According to PBEsol+D3(BJ), ordered AgCl0.5Br0.5(010) surface in Fmm2 (film thickness 17.7 Å) has an ionization potential of 6.0 eV. According to DFT (r2SCAN), ThIrSi3(100) surface in I4mm (film thickness 8.5 Å) has a work function of 4.1 eV. According to DFT-PBEsol, an indium-for-boron substitution in Ga2AlBN4 in P-42m (1/4 substitution) has a substitution energy of 1.5 eV. At the B1WC level, In3Ga5Se5S3 in P3m1 shows a computed widest gap near the Fermi level of 1.589 eV and a computed gap between filled and empty levels of 1.589 eV. At the DFT (LDA) level, In6AsP5 in P31m (remark: doubtful: it includes the strain energy of another functional's geometry) shows an energy of mixing from InP and InAs in the P63mc structure of 1.454 meV/atom. According to r2SCAN+D3(BJ)-ATM, Ag3ZnIn3(0001) surface in P6_3/mmc (film thickness 4.5 Å) has a work function of 4.0 eV. According to TM, L12 Pt3In(111) surface in Pm-3m (film thickness 11.5 Å) (remark: doubtful: it includes the strain energy of another functional's geometry) has a surface energy of 1.8 J/m². At the PET-OMat-S (machine-learned potential) level, a neutral vanadium monovacancy in ScVAu4 in P4/mmm (24 atoms per supercell, pure elements as reference) shows a formation energy of 0.8 eV.